intermetallic SrAu3 (space group R-3m), (10-10) facet, thickness t = 12.1 Å / HISS / vacuum work function: 3.7 eV
lanthanum cobalt germanide (LaCoGe3) (space group I4mm), (100) facet, thickness t = 4.3 Å / DFT-HSE06 / vacuum work function: 4.2 eV
intermetallic Ag2In (space group I41/amd), (001) facet, thickness t = 12.6 Å / DFT-PBEsol / vacuum work function: 4.3 eV
potassium silver fluoride (KAgF3) (space group Pnma), (100) facet, thickness t = 12.3 Å / HISS / vacuum work function: 6.8 eV
Ta3MoAs3P (space group Cm), (010) surface, 6.7 Å film / DFT-HSE06 / vacuum work function: 4.9 eV
uranium ruthenium boride (URuB4) (space group Cmmm), (010) facet, thickness t = 4.7 Å / LDA+SOC / vacuum work function: 3.6 eV
calcium lanthanum sulfide (CaLaS2) (space group P4/mmm), (110) facet, thickness t = 11.5 Å / DFT-HSE06 / vacuum work function: 1.8 eV
Ti6N2O (space group P-31m), (10-10) facet, thickness t = 8.9 Å / DFT-r2SCAN / vacuum work function: 3.1 eV
intermetallic Ca4PdIn (space group C2/c), (110) facet, thickness t = 14.5 Å / DFT-PBEsol / vacuum work function: 3.3 eV
Y2N (space group R-3m), (11-20) surface, 8.7 Å film / MS0 / vacuum work function: 3.1 eV
intermetallic PdAu2Al6 (space group Immm), (100) facet, thickness t = 8.5 Å / r²SCAN+SOC / vacuum work function: 4.5 eV
Ti3SiC, (001) film, about 12 Å thick (on the ordered crystal's own axes), with Ta for the outermost Ti / BEEF-vdW / vacuum work function: 4.4 eV
Ag4CuIn3 (space group P3m1), (11-20) surface, 7.7 Å film / HSE12s / vacuum work function: 4.1 eV
HfTeSe4, substitutional Y on the Hf site in a sheet, 25% Y-doped / DFT-HSE06 / vacuum work function: 6.1 eV
intermetallic V3W3Mo (space group P-1), (010) facet, thickness t = 12.6 Å / DFT (LDA) / vacuum work function: 4.3 eV
intermetallic MgRh2Zn2, (100) surface slab, thickness t ≈ 14 Å (ordered-cell indices) / vdW-DF-cx / vacuum work function: 3.8 eV
scandium tin nitride (Sc2SnN) (space group R-3m), (11-20) facet, thickness t = 4.9 Å / r²SCAN+D3(BJ) / vacuum work function: 3.0 eV
yttrium chromium carbide (Y2Cr2C3) (space group C2/m), (010) facet, thickness t = 6.7 Å / DFT-PBEsol / vacuum work function: 3.6 eV
intermetallic YScRuAg (space group P4mm), (110) facet, thickness t = 4.7 Å / DFT-PBEsol / vacuum work function: 3.5 eV
intermetallic TaRuCu2 (space group I4/mmm), (100) facet, thickness t = 5.4 Å / DFT-HSE06 / vacuum work function: 4.5 eV
TmAl3 (space group Pm-3m), (111) surface, 4.8 Å film / DFT-PBEsol / vacuum work function: 3.3 eV
hafnium zirconium niobium nitride (Hf2ZrNbN4) (space group P-6m2), (11-20) facet, thickness t = 4.6 Å / r²SCAN+SOC / vacuum work function: 3.9 eV
magnesium rhodium germanide (Mg2Rh3Ge2) (space group R-3m), (10-11) facet, thickness t = 3.6 Å / DFT-HSE06 / vacuum work function: 3.7 eV
Ti2RuSi2 (space group P4/mbm), (100) surface, 12.3 Å film / N12 / vacuum work function: 4.0 eV
intermetallic W2IrRh (space group I4/mmm), (100) facet, thickness t = 5.8 Å / DFT-HSE06 / vacuum work function: 4.6 eV
AsP (space group R-3m), two-dimensional crystal, 3 ML / HSEsol (remark: doubtful: this k-mesh is coarse for a metal) / vacuum work function: 3.9 eV
yttrium nickel germanide (Y2NiGe6) (space group Amm2), (010) facet, thickness t = 5.9 Å / r²SCAN+SOC / vacuum work function: 4.3 eV
Ta3Te2 (space group I4/mmm), sheet, 2 layers / rev-vdW-DF2 (remark: doubtful) / vacuum work function: 3.7 eV
chromium manganese cobalt silicide (CrMnCoSi) (space group F-43m), (110) facet, thickness t = 7.9 Å / DFT-PBEsol (remark: doubtful) / vacuum work function: 4.8 eV
intermetallic Pd4AgSn (space group C2/m), (100) facet, thickness t = 12.6 Å / DFT-PBEsol / vacuum work function: 4.6 eV
intermetallic Ta3Au2 (space group I4/mmm), (001) facet, thickness t = 15.2 Å / DFT-HSE06 / vacuum work function: 5.0 eV
strontium palladium silicide (SrPd2Si2) (space group I4/mmm), (100) facet, thickness t = 10.7 Å / DFT-r2SCAN / vacuum work function: 3.8 eV